Simulation summary

Pd<sub>2</sub>Al<sub>3</sub> in P-3m1, free-standing (11-20) slab, 0.21 nm thick,, 1 atomic layer by PBEsol on rescaled r2SCAN geometries (remark: not checked against measurements) => excess energy over the bulk crystal (0 K) 1.355 eV/atom, excess energy per nominal surface area (0 K) 1.45 J/m²
monoclinic (P21/c) Hf0.5Zr0.5O2 with Ba on 6.25% of the cation sites and W on 6.25% of the cation sites, stress-free, one quasi-random Hf14Zr14Ba2W2O64 cell by r2SCAN+rVV10 => density 7.817 g/cm³, effective polar phonon frequency 296 cm-1
transfer of one N(CH<sub>3</sub>)<sub>2</sub> group from adsorbed Al(N(CH<sub>3</sub>)<sub>2</sub>)2(acac) to the Al/Ru-terminated RuAl(110) surface to leave adsorbed Al(N(CH<sub>3</sub>)<sub>2</sub>)(acac), acac: acetylacetonate by harmonic transition-state theory on RPBE//rev-vdW-DF2 => log10 of the backward rate constant in s⁻¹ (300 °C, per site at unit coverages) -2.2, log10 of the reaction probability per collision from the gas (300 °C) -18.2
α-calcium fluoride, gold interstitial by DD-RSH-CAM (remark: a lower state may be missing; the guest may have taken a host atom's site; spin-orbit coupling matters here, and is left out; less sure for a partly filled d or f shell; the carriers may be the host's own; a charge may not be stable; the host's gap may be too wide; this method missed its lab check) => transition level above valence band (+3/+2) 4.26 eV, transition level below conduction band (+3/+2) 9.08 eV
HfO<sub>2</sub>(-111) (monoclinic, clean surface), recoil ejection of O from the surface, kick along the outward normal to the O atom, which has 4 O-Hf bonds to the surface and lies 1.94 Å below the highest atom, 1.31 nm² cell at 0 K by r2SCAN molecular dynamics (remark: not checked against measurements; from the kinematics of one elastic head-on hit from behind, so not a sputtering threshold) => minimum He ion energy to give the threshold recoil 20.6 eV, minimum Ne ion energy to give the threshold recoil 13.3 eV, minimum Ar ion energy to give the threshold recoil 16.1 eV, minimum Kr ion energy to give the threshold recoil 24.5 eV, minimum Xe ion energy to give the threshold recoil 34.0 eV, minimum electron energy to give the threshold recoil 88.4 keV
Ta(CH3)3Cl2 adsorbed on Al-terminated Al3Ta(110) precovered with 5.0 C2H5 per nm², 1.4 nm² cell by r2SCAN+rVV10//rev-vdW-DF2 (remark: the same calculation in rev-vdW-DF2 missed its lab check on clean surfaces) => adsorption energy (negative if bound) -0.47 eV
indium gallium oxide (amorphous, 1 In per 1 Ga), Ga atom (bonded to 4 O; 1.66 Å from the defect) at an O vacancy with one H 4.3 Å away (charge -1; as H on metal; the missing O was bonded to 1 In and 2 Ga; the metals nearest to the vacant site are Ga at 1.6 Å, Ga at 1.7 Å, In at 1.8 Å, Ga at 2.7 Å and Ga at 4.2 Å) by LAK on r2SCAN geometries (remark: such values missed their lab check; a learned potential made the glass; metals trap two of the electrons, and in HSE06 such forms are almost never as stable as charge +1) => quadrupole coupling C_Q of ⁷¹Ga -14.1 MHz
uncoated beta-Ga<sub>2</sub>O<sub>3</sub>(010), ordered monolayer of the amine C12H27N (R-NH2 → RNH2*, R = dodecyl), 4.37 molecules per nm², 3 per cell by optB88-vdW on rev-vdW-DF2 geometries (remark: not checked against measurements; the uncoated surface has a lower, rebuilt form; includes a rearrangement of the surface) => reaction energy per molecule (from the uncoated surface and the gas, negative if favourable) -2.94 eV
W diffusion along the Σ11 (113)[1-10] symmetric tilt grain boundary in bcc Mo by PBEsol (remark: the same calculation in r2SCAN missed its lab check) => activation energy including any defect formation (along [1-10]) 2.36 eV, activation energy including any defect formation (along [33-2]) 2.58 eV, activation energy in the easiest direction minus the bulk's -2.11 eV, activation energy in the easiest direction minus the bulk's, plus the segregation energy -2.09 eV
hexagonal La2O3 in P-3m1, Y on La's site next to a vacancy of O, charge +1, spin 1/2, on the O site with 6 La at a mean 2.73 Å, about Cs symmetry, nucleus: La with 6 O at 2.30 to 2.70 Å, 4.11 Å from the atom with the most spin by HSE06 (remark: the isotropic part lacks core polarization) => isotropic ¹³⁹La hyperfine coupling a 123 MHz, axial ¹³⁹La hyperfine coupling b (A∥ = a + 2b) 20.9 MHz
amorphous SiO<sub>2</sub> with 4.1 OH/nm², band of the umbrella of CH3 bonded to O (3 modes per cell) at the reacting site after the step O-H* + Si(nPr)(OMe)3 → O-Si(OMe)3* + C3H8, 1.5 nm² cell by r2SCAN+rVV10 (remark: not checked against measurements; one small patch, and a learned potential made the glass; the product may have lower forms) => infrared intensity (per cell, field normal to the surface) 2.6 km/mol
the gas-phase dissociative electron attachment e⁻ + Sc(NH2)(NEtMe)2 → Sc(NH2)(NEtMe) + NEtMe⁻ by ωB97M-V//ωB97X-D3(BJ) (remark: not checked against measurements) => thermochemical threshold energy at 0 K 3.16 eV
a C vacancy near the interface of SiO2 on 4H-SiC(11-20), 0.7 Å into the 4H-SiC from interface 1, at a site bonded to 4 Si by HISS (remark: one site in one model; includes a wider rearrangement of the stack; the same calculation in HSE06 missed its lab check) => transition level above valence band of 4H-SiC (-1/-2) 3.45 eV
diamond cubic silicon in Fd-3m, substitutional bismuth dopant adjacent to a substitutional tellurium dopant, charge +1, atom: Si with 3 Si at 2.34 to 2.36 Å and 1 Te at 2.56 Å, 2.6 Å from the defect by PBEsol ΔSCF on r2SCAN geometries (remark: such values missed their lab check; one k-point can split like atoms by about 0.3 eV; the frozen core may make Si's shifts 10 to 20% too large) => core-level Si 2p binding-energy shift (relative to the perfect crystal) 0.66 eV
ZnInGaO4 in R3m, Pb on Ga's site, ordered model, charge +1, no free-carrier scattering, 1e20 defects/cm³ by PBEsol (partly with r2SCAN force constants) + T-matrix and Boltzmann transport (remark: the same calculation in r2SCAN missed its lab check on dopants that give free carriers; the defect's scattering is probably a little low; the real, disordered material conducts heat much less well) => lattice thermal conductivity at 300 K (perpendicular to c) 19.0 W/(m K), lattice thermal conductivity at 300 K (along c) 13.9 W/(m K)
rhombohedral lanthanum aluminate, fluorine substitutional on oxygen adjacent to a strontium substitutional on lanthanum, charge 0, atom: F with 2 Al at 2.01 to 2.02 Å, 1 Sr at 2.54 Å and 3 La at 2.75 to 2.91 Å, part of the defect by HSE06 ΔSCF on r2SCAN geometries (remark: such values missed their lab check, which had only other elements) => core-level F 1s binding-energy shift (relative to F on O's site at charge +1) -0.24 eV
reaction Ru(cymene)(chd)* + O* → Ru(cyclo[C(CH(CH3)2)CHCHC(CH2)CHCH])(chd)* + OH* on Ru(0001) precovered with 5.0 O per nm², 1.59 nm² cell, chd: 1,3-cyclohexadiene, cymene: p-cymene by harmonic transition-state theory on r2SCAN+rVV10//rev-vdW-DF2 (remark: the same calculation in rev-vdW-DF2 missed its lab check on clean surfaces' barriers; may be too fast, as any rise to the separated fragments isn't counted) => log10 of the forward rate constant in s⁻¹ (200 °C, per site at unit coverages) 0.2, log10 of the forward rate constant in s⁻¹ (300 °C, per site at unit coverages) 2.3, log10 of the forward rate constant in s⁻¹ (400 °C, per site at unit coverages) 3.9
monoclinic zirconia in P2<sub>1</sub>/c, nitrogen substitutional on oxygen adjacent to a scandium substitutional on zirconium, charge +1, spin 1/2, on the O site with 3 Zr at a mean 2.09 Å, about C1 symmetry, nucleus: O with 3 Zr at 2.06 to 2.13 Å, 2.75 Å from the atom with the most spin by HSE06 => principal ¹⁷O hyperfine value (smallest in size) -3.97 MHz, principal ¹⁷O hyperfine value (middle in size) -4.04 MHz, principal ¹⁷O hyperfine value (largest in size) -17.0 MHz, core-polarization part of the isotropic ¹⁷O hyperfine coupling 3.38 MHz
amorphous Ga-Zn oxide (Ga:Zn = 1:1), Ga atom (bonded to 4 O at 1.79 to 1.87 Å), defect-free, quenched sample 5 by r2SCAN with semicore states (remark: such values missed their lab check; a learned potential made the glass) => quadrupole coupling C_Q of ⁷¹Ga -21.5 MHz
amorphous InGaZnO_x (In/Ga/Zn molar ratio 5/1/6), Zn atom (neighbours O at 1.99, 2.06 and 2.07 Å; H at 1.64 Å; nearest metal In at 2.90 Å; 1.64 Å from the defect) at an O vacancy with one H 2.7 Å away (charge -1; as H on metal; the missing O was bonded to 1 In, 1 Ga and 1 Zn; the metals nearest to the vacant site are Ga at 1.6 Å, Zn at 1.7 Å, In at 2.3 Å, Zn at 3.2 Å and Zn at 3.7 Å) by HSE06 ΔSCF on r2SCAN geometries (remark: not checked against measurements; a learned potential made the glass; it may ionize in a larger cell; metals trap two of the electrons, and in HSE06 such forms are almost never as stable as charge +1; without the cell's charged background, about 0.2 eV higher per unit of positive charge) => core-level Zn 2p binding-energy shift (relative to its element's mean in the defect-free film) -0.20 eV
tungstenite (tungsten disulfide) in P6<sub>3</sub>/mmc, tantalum substitutional on tungsten adjacent to a tungsten vacancy defect, 2H polytype, at the measured lattice, charge -1 by r2SCAN (remark: such values missed their lab check, which had only other elements) => initial-state S 2p binding-energy shift from the perfect crystal (mean over 2 atoms 1.9 Å from the defect's centre) -1.48 eV, initial-state W 4f binding-energy shift from the perfect crystal (one atom 2.7 Å from the defect's centre) -0.26 eV, initial-state S 2p binding-energy shift from the perfect crystal (mean over 2 atoms 2.9 Å from the defect's centre, the lower in value of 2 sorts there) -1.13 eV, initial-state S 2p binding-energy shift from the perfect crystal (mean over 2 atoms 2.9 Å from the defect's centre, the higher in value of 2 sorts there) -0.55 eV, initial-state S 2p binding-energy shift from the perfect crystal (one atom 3.6 Å from the defect's centre) -1.09 eV, initial-state S 2p binding-energy shift from the perfect crystal (one atom 3.7 Å from the defect's centre, the lower in value of 2 sorts there) -1.13 eV
clean rutile GeO<sub>2</sub>(110) slab, ordered monolayer of the alcohol C18H38O (R-OH → RO* + H*, R = octadecyl, H* on a surface anion), 3.74 molecules per nm², 2 per cell by rev-vdW-DF2 (remark: this kind of calculation missed its lab check; sensitive to the slab's thickness; protons moved, so the layer isn't quite the equation's product) => monolayer thickness (from the uncoated surface's top atom to the molecules', not counting H) 16.4 Å
H-covered GaN(0001)-(2×2) surface with N adatoms, reaction SiH2Cl2(g) + H* → SiH2Cl* + HCl(g) (exchange with a surface group; the molecule's Cl atom bonds to the surface group's H atom, and the rest of the molecule stays on the surface) at a surface N adatom, 1.05 nm² cell by rev-vdW-DF2//r2SCAN+rVV10 (remark: not checked against measurements) => adsorption energy before reaction (negative if bound) -0.30 eV, reaction energy (from the separated reactants to the separated products) -0.01 eV, reaction energy (from the separated reactants to the adsorbed products, before desorption) -0.37 eV, desorption energy of the gaseous product 0.37 eV
the first transition state in the aqueous cleavage of the Si-Si bond of Si(SiH3)3-SiH3 (a cluster model of silicon) by NH2O⁻, 3 further explicit waters, etchant at 1 mol/L, associative path; at this point: Si-O forms by B3LYP-D4/C-PCM => Si-Si distance (bond to the leaving group) 2.338 Å, magnitude of the imaginary frequency 86 cm-1, Si-O distance (forming bond) 2.322 Å, angle between the forming bond and the bond to the leaving group 88 degrees